Formula & Space group & System & Functional & Result \\
\hline
TiAgCuAl & P4mm & neutral Al-on-Ag antisite, 32-atom cell & TASK & density of states within about 0.4 eV of the Fermi level 0.527 states/eV per atom \\
orthorhombic Co7Ge (cobalt germanide) & Pmm2, #25 & - & r²SCAN & density of states within about 0.4 eV of the Fermi level 0.804 states/eV per atom; spin polarisation near the Fermi level -63.62 %; largest spin moment on one atom 1.911 μB \\
Ag7Cu2In3 & Pm & Sn substituting for In (12-fold site), 1 in 9 & GGA-PBEsol & density of states within about 0.4 eV of the Fermi level 0.296 states/eV per atom \\
rhombohedral MgHf2C (magnesium hafnium carbide) & R3m, #160 & Cl_C defect, 1/7 substitution & GGA-PBEsol & density of states within about 0.4 eV of the Fermi level 0.616 states/eV per atom \\
Ti2Co3Ir3 & R-3m & - & r²SCAN & density of states within about 0.4 eV of the Fermi level 0.987 states/eV per atom; shear modulus (Hill average) 152.0 GPa; Young's modulus (Hill average) 385.1 GPa; elastic constant C11 523.0 GPa; elastic constant C12 171.7 GPa; elastic constant C13 138.2 GPa \\
trigonal intermetallic Ti3Mn8Al & P3m1, #156 & - & HSE & density of states within about 0.4 eV of the Fermi level 0.677 states/eV per atom \\
PdAl3 & Pnma & Ge substituting for Al (9-fold site), 1 in 24 & HSE & density of states within about 0.4 eV of the Fermi level 0.220 states/eV per atom \\
MgNbGa2 & P4/mmm & neutral Mg vacancy, 32-atom cell & HSE & density of states within about 0.4 eV of the Fermi level 0.341 states/eV per atom \\
orthorhombic intermetallic LaPd4Al & Cmmm, #65 & neutral V_La defect, supercell size: 36 atoms & BLYP & density of states within about 0.4 eV of the Fermi level 0.352 states/eV per atom \\
1T-TaS2 & - & - & r²SCAN+D3(BJ) & density of states within about 0.4 eV of the Fermi level 0.458 states/eV per atom \\
tetragonal Ba2ScPd4Sb3 (barium scandium palladium antimonide) & P-4m2, #115 & neutral V_Sb defect (4-fold site), supercell size: 30 atoms & r²SCAN & density of states within about 0.4 eV of the Fermi level 0.603 states/eV per atom \\
monoclinic intermetallic Co5NiAl6 & P2/m, #10 & - & HSE & density of states within about 0.4 eV of the Fermi level 0.287 states/eV per atom \\
hexagonal intermetallic Ru5Ni3 & P-6m2, #187 & - & optB86b-vdW & density of states within about 0.4 eV of the Fermi level 1.224 states/eV per atom \\
rhombohedral Y8GaSb3Te4 & R-3m, #166 & Sn_Sb defect, 1/6 substitution & optB88-vdW & density of states within about 0.4 eV of the Fermi level 0.309 states/eV per atom \\
Ga4Al4N7As & Cm & Zn substituting for Al (site 1 of 4), 1 in 8 & optB88-vdW & density of states within about 0.4 eV of the Fermi level 0.018 states/eV per atom \\
orthorhombic TaMoSe4 (tantalum molybdenum selenide) & Pmma, #51 & - & rVV10 & density of states within about 0.4 eV of the Fermi level 0.574 states/eV per atom; shear modulus (Hill average) 26.22 GPa; Young's modulus (Hill average) 66.20 GPa; Poisson's ratio (Hill average) 0.262 \\
Mg3Zr & P4/mmm & - & GGA-PBEsol & density of states within about 0.4 eV of the Fermi level 0.609 states/eV per atom \\
tetragonal In8N3As5 & I-4m2, #119 & neutral V_As defect (site 1 of 2), supercell size: 32 atoms & r²SCAN-L & density of states within about 0.4 eV of the Fermi level 0.177 states/eV per atom \\
YbIr2 & Fd-3m & Ca substituting for Yb, 1 in 8 & r²SCAN & density of states within about 0.4 eV of the Fermi level 0.796 states/eV per atom \\
orthorhombic intermetallic Zr5Zn2Sn & Fmmm, #69 & - & r²SCAN & density of states within about 0.4 eV of the Fermi level 1.257 states/eV per atom \\
monoclinic La2Pt2Ge3 (lanthanum platinum germanide) & P2_1/m, #11 & Ca_La defect (9-fold site), 1/8 substitution & HSE & density of states within about 0.4 eV of the Fermi level 0.285 states/eV per atom \\
rhombohedral Y5Zr3N8 (yttrium zirconium nitride) & R-3m, #166 & neutral V_Y defect (site 1 of 3), supercell size: 32 atoms & GGA-PBEsol & density of states within about 0.4 eV of the Fermi level 0.134 states/eV per atom \\
tetragonal intermetallic La4Ag3Sn & I4/mmm, #139 & Al_Sn defect, 1/4 substitution & GGA-PBEsol & density of states within about 0.4 eV of the Fermi level 1.036 states/eV per atom \\
khatyrkite (Al2Cu) & - & neutral Al_Cu defect, supercell size: 24 atoms & LAK & density of states within about 0.4 eV of the Fermi level 0.296 states/eV per atom \\
hexagonal intermetallic Au2InBi & P-6m2, #187 & - & HSEsol & density of states within about 0.4 eV of the Fermi level 0.305 states/eV per atom \\
Cd2YAg & Imm2 & - & r²SCAN & density of states within about 0.4 eV of the Fermi level 0.405 states/eV per atom; shear modulus (Hill average) 24.27 GPa; Young's modulus (Hill average) 65.61 GPa; Poisson's ratio (Hill average) 0.352; longitudinal speed of sound in a polycrystal 3.622 km/s; transverse speed of sound in a polycrystal 1.732 km/s \\
HfZrNi4 & F-43m & neutral Hf vacancy, 24-atom cell & rev-vdW-DF2 & density of states within about 0.4 eV of the Fermi level 0.859 states/eV per atom \\
SrIrRhO6 & P312 & - & GGA-PBEsol & density of states within about 0.4 eV of the Fermi level 0.684 states/eV per atom; spin polarisation near the Fermi level 7.19 %; largest spin moment on one atom 0.485 μB \\
orthorhombic ScGe (scandium germanide) & Pnma, #62 & Pb_Ge defect, dopant: Pb, 6.25% & GGA-PBEsol & density of states within about 0.4 eV of the Fermi level 0.508 states/eV per atom \\
Y3AlN & Cmcm & (110) surface, 13.6 Å film & GGA-PBEsol & density of states within about 0.4 eV of the Fermi level 0.795 states/eV per atom \\
tetragonal intermetallic Ca2AgIn8 & P4/mmm, #123 & Ge_In defect (site 2 of 3), 1/32 substitution & LDA & density of states within about 0.4 eV of the Fermi level 0.444 states/eV per atom \\
hexagonal intermetallic MnCu4In & P6_3mc, #186 & neutral Cu_Mn defect, supercell size: 36 atoms & r²SCAN & density of states within about 0.4 eV of the Fermi level 0.320 states/eV per atom; spin polarisation near the Fermi level 4.00 %; net spin moment of the cell 20.73 μB; largest spin moment on one atom 4.272 μB \\